Relaxed structures from a DFT study of Sb on Si's site at the Frank partial of vacancy type in Si (Fd-3m)

They can include metastable forms and reference structures, such as a clean host or a free molecule. Learned potentials proposed many of the starting structures, and made any amorphous part.

The defect in the dipole's cell (SbSi615, charge -1), relaxed in r2SCAN:
616
Lattice="21.269 -20.057 -2.2998 19.0102 20.057 1.6686 0 0 15.3992" pbc="T T T"
Si 31.863 -7.053 -0.563
Si 34.039 -6.053 -0.588
Si 34.062 -3.662 -0.612
Si 29.587 -3.173 -0.614
Si 36.289 -2.787 -0.626
Si 23.002 -13.384 -0.36
Si 23.034 -11.033 -0.364
Si 29.716 -10.603 -0.449
Si 25.262 -10.165 -0.396
Si 25.297 -7.807 -0.396
Si 20.741 -7.297 -0.356
Si 27.486 -6.807 -0.438
Si 20.734 -4.99 -0.352
Si 27.512 -4.433 -0.424
Si 22.937 -4.216 -0.364
Si 18.596 -1.133 -0.366
Si 18.456 -17.274 -0.33
Si 20.723 -16.52 -0.343
Si 20.747 -14.171 -0.338
Si 16.188 -13.316 -0.299
Si 16.2 -10.953 -0.29
Si 18.484 -10.338 -0.327
Si 18.5 -8.019 -0.334
Si 14.017 -6.874 -0.288
Si 14.035 -4.541 -0.324
Si 16.342 -4.166 -0.342
Si 22.76 -1.936 -0.292
Si 11.757 -9.703 -0.188
Si 11.728 -7.319 -0.157
Si 24.87 -1.114 -0.222
Si 7.359 -6.046 -0.074
Si 24.847 1.154 -0.126
Si 7.391 -3.631 -0.036
Si 9.661 -2.883 -0.044
Si 2.822 -0.382 0.044
Si 27.129 1.384 0.027
Si 7.31 0.44 0.134
Si 9.546 -0.347 0.246
Si 30.742 0.362 1.05
Si 32.974 -0.425 1.186
Si 30.745 -3.899 1.315
Si 32.916 -2.868 1.3
Si 13.178 -1.363 1.28
Si 39.711 -0.379 1.304
Si 37.468 0.399 1.279
Si 30.728 -6.322 1.365
Si 15.456 -1.134 1.436
Si 30.623 2.909 1.404
Si 32.892 3.662 1.362
Si 32.923 6.081 1.41
Si 26.371 -13.26 1.538
Si 26.402 -10.885 1.525
Si 28.58 -9.884 1.482
Si 28.623 -7.497 1.476
Si 24.132 -7.141 1.537
Si 26.32 -3.863 1.526
Si 15.429 1.131 1.531
Si 28.541 7.407 1.528
Si 28.511 9.781 1.547
Si 21.868 -17.287 1.579
Si 24.124 -16.489 1.572
Si 17.321 -14.12 1.617
Si 24.145 -14.128 1.562
Si 19.599 -13.42 1.591
Si 19.627 -11.081 1.593
Si 21.882 -10.316 1.565
Si 15.108 -10.091 1.643
Si 21.903 -7.983 1.563
Si 15.107 -7.746 1.631
Si 17.398 -7.24 1.594
Si 17.42 -4.942 1.583
Si 24.13 -4.812 1.552
Si 19.639 -4.225 1.576
Si 12.964 -3.65 1.599
Si 19.609 -1.919 1.568
Si 21.752 -1.15 1.628
Si 17.538 1.952 1.604
Si 26.261 6.914 1.621
Si 24.08 10.983 1.62
Si 24.096 13.345 1.629
Si 12.834 -10.643 1.714
Si 26.077 -1.574 1.708
Si 21.702 1.151 1.678
Si 17.352 4.231 1.679
Si 23.925 4.191 1.672
Si 12.767 4.428 1.739
Si 26.222 4.579 1.67
Si 19.553 5.007 1.67
Si 19.543 7.315 1.676
Si 14.985 7.812 1.712
Si 21.782 8.042 1.658
Si 15.02 10.171 1.713
Si 21.798 10.36 1.652
Si 17.248 11.046 1.685
Si 17.282 13.398 1.68
Si 19.536 14.188 1.662
Si 19.567 16.538 1.669
Si 21.839 17.292 1.664
Si 8.409 -6.98 1.841
Si 10.657 -6.361 1.793
Si 10.66 -3.945 1.842
Si 23.845 1.918 1.778
Si 12.796 6.805 1.752
Si 10.559 10.601 1.763
Si 3.979 -3.551 1.913
Si 6.248 -2.799 1.905
Si 3.995 2.797 1.946
Si 10.69 3.147 1.934
Si 6.228 3.657 1.937
Si 6.239 6.048 1.91
Si 8.414 7.052 1.877
Si 6.195 -0.388 2.034
Si 27.69 0.135 2.013
Si 3.958 0.406 1.982
Si 10.563 0.682 2.228
Si 29.728 -0.671 2.927
Si 12.603 -0.115 3.148
Si 34.091 0.408 3.135
Si 34.056 -3.648 3.23
Si 29.594 -3.142 3.225
Si 36.289 -2.784 3.224
Si 36.327 -0.391 3.188
Si 31.868 -7.051 3.288
Si 34.041 -6.042 3.256
Si 34.034 2.822 3.271
Si 36.304 3.573 3.262
Si 29.719 -10.599 3.401
Si 27.485 -6.801 3.411
Si 27.52 -4.424 3.424
Si 16.452 -1.898 3.381
Si 29.621 3.984 3.356
Si 29.622 6.404 3.401
Si 31.867 7.027 3.351
Si 18.444 -17.275 3.51
Si 20.716 -16.522 3.504
Si 20.745 -14.172 3.511
Si 23 -13.385 3.49
Si 23.032 -11.033 3.485
Si 18.482 -10.339 3.523
Si 25.261 -10.164 3.455
Si 18.499 -8.02 3.515
Si 25.297 -7.806 3.453
Si 20.741 -7.298 3.493
Si 20.732 -4.991 3.498
Si 14.034 -4.544 3.525
Si 16.341 -4.168 3.507
Si 22.934 -4.217 3.487
Si 18.595 -1.135 3.483
Si 18.544 1.166 3.533
Si 14.22 1.588 3.451
Si 25.17 10.123 3.539
Si 27.439 10.697 3.483
Si 16.184 -13.318 3.55
Si 16.199 -10.955 3.56
Si 14.016 -6.878 3.561
Si 22.757 -1.937 3.557
Si 24.865 -1.116 3.627
Si 20.687 1.936 3.594
Si 27.316 3.678 3.579
Si 13.966 3.873 3.638
Si 20.641 4.243 3.594
Si 16.155 4.824 3.613
Si 22.855 4.965 3.595
Si 16.152 7.151 3.63
Si 22.883 7.264 3.581
Si 25.172 7.778 3.55
Si 18.38 7.998 3.606
Si 18.4 10.331 3.605
Si 13.88 10.89 3.644
Si 20.653 11.101 3.581
Si 13.913 13.263 3.633
Si 20.683 13.439 3.583
Si 16.137 14.139 3.608
Si 22.96 14.143 3.561
Si 16.163 16.503 3.6
Si 18.419 17.301 3.596
Si 11.758 -9.713 3.657
Si 11.727 -7.325 3.69
Si 24.837 1.151 3.725
Si 11.66 7.5 3.689
Si 11.7 9.888 3.682
Si 7.356 -6.039 3.777
Si 7.391 -3.626 3.817
Si 9.661 -2.88 3.809
Si 9.557 6.322 3.8
Si 2.822 -0.382 3.895
Si 0.577 0.394 3.869
Si 27.114 1.386 3.88
Si 7.366 2.874 3.865
Si 9.544 3.894 3.852
Si 7.312 0.439 3.984
Si 9.546 -0.348 4.097
Si 30.744 0.363 4.909
Si 32.979 -0.426 5.033
Si 13.178 -1.363 5.13
Si 37.462 0.398 5.126
Si 30.726 -6.316 5.211
Si 30.744 -3.885 5.157
Si 32.924 -2.86 5.151
Si 39.708 -0.378 5.153
Si 30.621 2.905 5.226
Si 32.888 3.659 5.211
Si 28.581 -9.882 5.331
Si 28.624 -7.493 5.323
Si 15.456 -1.135 5.285
Si 32.92 6.077 5.257
Si 28.553 7.362 5.348
Si 21.869 -17.286 5.424
Si 24.124 -16.489 5.419
Si 24.145 -14.127 5.411
Si 19.599 -13.42 5.44
Si 26.372 -13.259 5.387
Si 19.626 -11.081 5.442
Si 26.404 -10.884 5.373
Si 21.882 -10.315 5.415
Si 21.903 -7.982 5.413
Si 17.396 -7.241 5.443
Si 24.132 -7.14 5.386
Si 17.418 -4.942 5.433
Si 24.131 -4.812 5.401
Si 19.637 -4.226 5.426
Si 26.322 -3.863 5.373
Si 12.964 -3.651 5.448
Si 19.607 -1.92 5.417
Si 15.43 1.131 5.381
Si 28.519 9.749 5.38
Si 17.322 -14.121 5.465
Si 15.107 -10.092 5.493
Si 15.106 -7.747 5.48
Si 21.75 -1.15 5.478
Si 21.698 1.15 5.53
Si 17.538 1.952 5.454
Si 17.348 4.23 5.529
Si 23.943 4.186 5.512
Si 26.248 4.569 5.501
Si 19.547 5.007 5.521
Si 26.265 6.905 5.467
Si 19.543 7.315 5.526
Si 21.781 8.043 5.507
Si 21.797 10.362 5.502
Si 17.247 11.044 5.534
Si 24.078 10.984 5.47
Si 24.095 13.346 5.479
Si 17.281 13.397 5.531
Si 19.536 14.188 5.513
Si 19.567 16.538 5.518
Si 21.839 17.292 5.513
Si 12.833 -10.644 5.565
Si 10.658 -6.366 5.639
Si 26.069 -1.577 5.558
Si 23.84 1.914 5.63
Si 12.767 4.424 5.588
Si 12.794 6.802 5.601
Si 14.985 7.81 5.563
Si 15.019 10.169 5.564
Si 10.565 10.602 5.614
Si 8.412 -6.989 5.681
Si 10.661 -3.949 5.69
Si 8.417 7.054 5.726
Si 3.978 -3.551 5.763
Si 6.247 -2.797 5.757
Si 3.961 0.408 5.831
Si 3.999 2.8 5.795
Si 10.688 3.146 5.783
Si 6.231 3.659 5.786
Si 6.242 6.051 5.759
Si 6.196 -0.388 5.884
Si 27.686 0.127 5.857
Si 10.565 0.681 6.077
Si 29.725 -0.676 6.77
Si 36.326 -0.391 7.039
Si 12.604 -0.115 6.997
Si 34.091 0.406 6.983
Si 31.867 -7.057 7.133
Si 34.039 -6.044 7.107
Si 34.055 -3.649 7.079
Si 29.601 -3.145 7.077
Si 36.287 -2.785 7.073
Si 34.036 2.818 7.114
Si 36.306 3.572 7.111
Si 29.717 -10.603 7.25
Si 16.453 -1.897 7.231
Si 29.621 3.983 7.179
Si 29.62 6.402 7.249
Si 31.864 7.025 7.198
Si 23.002 -13.383 7.339
Si 23.035 -11.031 7.335
Si 25.264 -10.162 7.304
Si 25.3 -7.802 7.303
Si 20.739 -7.299 7.343
Si 27.491 -6.798 7.262
Si 20.731 -4.992 7.347
Si 27.52 -4.419 7.274
Si 22.933 -4.219 7.335
Si 18.595 -1.135 7.333
Si 14.221 1.588 7.301
Si 27.442 10.684 7.317
Si 18.455 -17.274 7.354
Si 20.723 -16.52 7.351
Si 20.746 -14.17 7.359
Si 16.186 -13.32 7.398
Si 16.199 -10.956 7.408
Si 18.482 -10.34 7.372
Si 18.498 -8.021 7.365
Si 14.017 -6.877 7.41
Si 14.034 -4.543 7.374
Si 16.341 -4.167 7.357
Si 22.753 -1.939 7.407
Si 18.543 1.166 7.384
Si 20.686 1.936 7.446
Si 27.319 3.669 7.424
Si 20.643 4.243 7.439
Si 22.859 4.963 7.432
Si 22.885 7.262 7.427
Si 25.174 7.776 7.395
Si 25.171 10.121 7.385
Si 20.653 11.101 7.432
Si 20.682 13.439 7.433
Si 22.959 14.143 7.411
Si 16.161 16.503 7.449
Si 18.417 17.301 7.445
Si 11.757 -9.71 7.507
Si 11.727 -7.323 7.541
Si 24.861 -1.119 7.478
Si 13.966 3.872 7.49
Si 16.155 4.823 7.465
Si 16.153 7.15 7.48
Si 11.661 7.495 7.539
Si 18.38 7.997 7.455
Si 11.702 9.882 7.532
Si 18.399 10.33 7.455
Si 13.877 10.89 7.493
Si 13.91 13.267 7.48
Si 16.137 14.14 7.458
Si 7.359 -6.047 7.623
Si 24.837 1.148 7.575
Si 7.392 -3.632 7.663
Si 9.662 -2.884 7.655
Si 2.823 -0.382 7.743
Si 0.579 0.394 7.716
Si 27.116 1.375 7.726
Si 7.364 2.873 7.715
Si 9.544 3.892 7.702
Si 9.557 6.32 7.65
Si 7.311 0.44 7.834
Si 9.546 -0.347 7.946
Si 30.74 0.351 8.751
Si 32.975 -0.432 8.879
Si 30.753 -3.915 8.997
Si 32.918 -2.874 9.002
Si 13.178 -1.364 8.98
Si 39.713 -0.379 9.002
Si 37.47 0.399 8.972
Si 30.625 2.891 9.039
Si 30.731 -6.332 9.058
Si 15.456 -1.135 9.136
Si 32.89 3.656 9.054
Si 32.922 6.075 9.102
Si 26.37 -13.261 9.237
Si 26.401 -10.887 9.224
Si 28.58 -9.887 9.181
Si 28.623 -7.502 9.174
Si 24.131 -7.143 9.236
Si 24.128 -4.815 9.25
Si 26.319 -3.869 9.224
Si 15.429 1.131 9.232
Si 28.547 7.378 9.186
Si 28.515 9.761 9.227
Si 21.866 -17.287 9.275
Si 24.122 -16.49 9.27
Si 17.322 -14.119 9.314
Si 24.144 -14.129 9.262
Si 19.6 -13.42 9.29
Si 19.627 -11.08 9.291
Si 21.882 -10.316 9.264
Si 15.11 -10.089 9.342
Si 21.902 -7.983 9.262
Si 15.107 -7.745 9.33
Si 17.398 -7.239 9.293
Si 17.419 -4.941 9.283
Si 19.639 -4.225 9.276
Si 12.965 -3.651 9.298
Si 19.608 -1.919 9.268
Si 21.751 -1.15 9.329
Si 17.537 1.952 9.305
Si 26.232 4.572 9.334
Si 26.263 6.907 9.315
Si 24.08 10.982 9.318
Si 24.096 13.344 9.328
Si 12.835 -10.64 9.414
Si 26.065 -1.583 9.408
Si 21.7 1.151 9.38
Si 17.352 4.23 9.379
Si 23.931 4.188 9.356
Si 12.767 4.427 9.439
Si 19.553 5.007 9.369
Si 19.543 7.314 9.376
Si 14.985 7.811 9.412
Si 21.783 8.041 9.356
Si 15.02 10.17 9.411
Si 21.798 10.36 9.351
Si 17.248 11.045 9.384
Si 17.282 13.397 9.379
Si 19.536 14.188 9.362
Si 19.567 16.538 9.367
Si 21.839 17.292 9.363
Si 8.412 -6.988 9.534
Si 10.657 -6.364 9.491
Si 10.661 -3.947 9.54
Si 23.843 1.916 9.481
Si 12.796 6.804 9.453
Si 10.561 10.597 9.46
Si 3.979 -3.551 9.612
Si 6.248 -2.8 9.604
Si 3.995 2.797 9.645
Si 10.689 3.146 9.634
Si 6.228 3.657 9.636
Si 6.24 6.049 9.61
Si 8.415 7.052 9.576
Si 6.196 -0.388 9.733
Si 27.681 0.12 9.709
Si 3.959 0.406 9.681
Si 10.563 0.681 9.927
Si 29.706 -0.763 10.572
Si 12.603 -0.116 10.847
Si 34.102 0.397 10.824
Si 34.066 -3.663 10.922
Si 29.581 -3.201 10.906
Si 36.294 -2.787 10.922
Si 36.338 -0.395 10.883
Si 34.06 2.815 10.946
Si 29.555 4.046 10.91
Si 31.868 -7.054 10.987
Si 34.043 -6.053 10.952
Si 36.322 3.573 10.954
Si 31.872 7.029 11.041
Si 29.719 -10.602 11.1
Si 27.477 -6.821 11.11
Si 27.508 -4.453 11.121
Si 16.453 -1.897 11.081
Si 29.619 6.438 11.089
Si 18.449 -17.278 11.209
Si 20.719 -16.523 11.203
Si 20.744 -14.174 11.21
Si 22.998 -13.388 11.189
Si 23.03 -11.038 11.185
Si 18.489 -10.332 11.223
Si 25.257 -10.172 11.154
Si 18.503 -8.015 11.215
Si 25.291 -7.817 11.152
Si 20.744 -7.294 11.193
Si 20.735 -4.988 11.197
Si 14.035 -4.543 11.225
Si 16.341 -4.167 11.207
Si 22.937 -4.215 11.186
Si 18.595 -1.134 11.184
Si 18.543 1.166 11.234
Si 14.22 1.588 11.152
Si 25.173 7.777 11.245
Si 25.171 10.121 11.236
Si 27.442 10.685 11.171
Si 16.2 -13.302 11.251
Si 16.206 -10.941 11.261
Si 14.017 -6.877 11.261
Si 22.756 -1.935 11.259
Si 24.865 -1.115 11.331
Si 20.686 1.936 11.295
Si 27.284 3.678 11.264
Si 13.967 3.873 11.339
Si 20.647 4.243 11.291
Si 16.156 4.824 11.314
Si 22.864 4.964 11.286
Si 16.152 7.151 11.33
Si 22.885 7.263 11.278
Si 18.38 7.998 11.305
Si 18.4 10.33 11.305
Si 13.88 10.889 11.341
Si 20.654 11.1 11.28
Si 13.913 13.263 11.326
Si 20.683 13.439 11.283
Si 16.137 14.138 11.306
Si 22.96 14.143 11.26
Si 16.164 16.501 11.296
Si 18.42 17.301 11.294
Si 11.76 -9.71 11.357
Si 11.728 -7.323 11.39
Si 24.847 1.152 11.424
Si 11.659 7.499 11.389
Si 11.7 9.887 11.382
Si 7.358 -6.045 11.474
Si 7.392 -3.63 11.514
Si 9.661 -2.882 11.508
Si 9.557 6.322 11.5
Si 2.822 -0.382 11.594
Si 0.577 0.393 11.568
Si 27.13 1.381 11.576
Si 7.365 2.874 11.564
Si 9.543 3.894 11.552
Si 7.311 0.439 11.684
Si 9.546 -0.349 11.796
Si 30.771 0.087 12.56
Si 33.044 -0.484 12.728
Si 32.946 -2.897 12.85
Si 13.178 -1.363 12.83
Si 37.465 0.395 12.825
Si 30.723 -6.32 12.911
Si 30.742 -3.892 12.856
Si 39.71 -0.38 12.853
Si 33.038 3.715 12.907
Si 28.58 -9.886 13.031
Si 28.623 -7.5 13.023
Si 15.456 -1.135 12.986
Sb 30.582 2.848 12.979
Si 32.933 6.114 12.958
Si 28.546 7.377 13.048
Si 21.867 -17.287 13.127
Si 24.122 -16.491 13.12
Si 24.143 -14.129 13.111
Si 19.602 -13.419 13.141
Si 26.371 -13.261 13.087
Si 19.628 -11.079 13.142
Si 26.403 -10.887 13.073
Si 21.883 -10.315 13.115
Si 21.904 -7.982 13.113
Si 17.4 -7.237 13.144
Si 24.133 -7.141 13.086
Si 17.421 -4.939 13.133
Si 24.132 -4.812 13.1
Si 19.64 -4.224 13.126
Si 26.324 -3.867 13.071
Si 12.965 -3.651 13.148
Si 19.609 -1.918 13.118
Si 15.429 1.131 13.081
Si 28.518 9.759 13.079
Si 17.325 -14.117 13.169
Si 15.111 -10.084 13.195
Si 15.108 -7.741 13.181
Si 21.752 -1.148 13.18
Si 21.703 1.153 13.228
Si 17.537 1.952 13.154
Si 17.352 4.231 13.228
Si 23.942 4.189 13.212
Si 26.245 4.58 13.199
Si 19.552 5.008 13.219
Si 26.261 6.914 13.168
Si 19.544 7.315 13.225
Si 21.783 8.042 13.206
Si 21.798 10.361 13.201
Si 17.247 11.045 13.234
Si 24.08 10.983 13.169
Si 24.095 13.345 13.178
Si 17.28 13.397 13.23
Si 19.536 14.187 13.212
Si 19.567 16.537 13.217
Si 21.839 17.291 13.212
Si 12.837 -10.631 13.268
Si 10.658 -6.366 13.339
Si 26.077 -1.577 13.257
Si 23.847 1.917 13.328
Si 12.766 4.425 13.288
Si 12.793 6.803 13.302
Si 14.984 7.811 13.263
Si 15.019 10.171 13.262
Si 10.563 10.602 13.314
Si 8.412 -6.988 13.383
Si 10.661 -3.949 13.39
Si 8.416 7.053 13.426
Si 3.978 -3.552 13.463
Si 6.247 -2.8 13.456
Si 3.96 0.406 13.531
Si 3.996 2.798 13.495
Si 10.688 3.147 13.483
Si 6.229 3.658 13.486
Si 6.241 6.05 13.459
Si 6.195 -0.389 13.583
Si 27.697 0.128 13.557
Si 10.564 0.681 13.777
Si 29.714 -0.724 14.486
Si 36.331 -0.393 14.741
Si 12.604 -0.115 14.697
Si 34.096 0.401 14.688
Si 34.066 2.816 14.837
Si 36.328 3.574 14.818
Si 16.453 -1.896 14.931
Si 31.872 7.042 14.908
Si 14.22 1.588 15.001
Si 29.608 6.493 14.987
Si 27.443 10.686 15.023
Si 18.545 1.167 15.082
Si 20.688 1.937 15.144
Si 27.27 3.687 15.149
Si 29.541 4.123 15.072
Si 20.647 4.244 15.14
Si 22.864 4.965 15.136
Si 22.884 7.264 15.128
Si 25.172 7.78 15.099
Si 25.171 10.124 15.087
Si 20.654 11.1 15.131
Si 20.683 13.439 15.133
Si 22.959 14.142 15.111
Si 16.163 16.502 15.149
Si 18.418 17.3 15.145
Si 13.967 3.873 15.189
Si 16.156 4.824 15.164
Si 16.153 7.151 15.179
Si 11.659 7.498 15.24
Si 18.38 7.997 15.155
Si 11.7 9.886 15.233
Si 18.399 10.33 15.154
Si 13.877 10.89 15.193
Si 13.909 13.266 15.181
Si 16.136 14.139 15.158
Si 0.577 0.393 15.418
Si 7.362 2.872 15.415
Si 9.543 3.892 15.402
Si 9.556 6.32 15.35
